Computed values

[r2SCAN on HSE06 geometries] h-boron nitride, Al_B-B_N pair, at the measured lattice, charge +3, spin 1/2, about Cs symmetry, nucleus: B with 3 N at 1.42 to 1.51 Å, 2.55 Å from the atom with the most spin, mean of 2 alike (remark: in a test radical the isotropic part was over 25% off the all-electron value): isotropic component of the boron-11 hyperfine interaction = 19.2 MHz, ¹¹B anisotropic hyperfine constant b (A∥ = a + 2b) = 1.88 MHz